crystal; space group; method; rigidity modulus [GPa]; Young's modulus (Y) [GPa]
orthorhombic Ga4NbZr; Pmmm; DFT (r2SCAN); 69; 173
Ca4V2O9; P-1; r2SCAN+U; 27; 72
tetragonal Ta2Sc4N7; I4/mmm; r2SCAN+rVV10; 151; 375
orthorhombic Ga4NdNaSe8; Fddd; r2SCAN+rVV10; 24; 59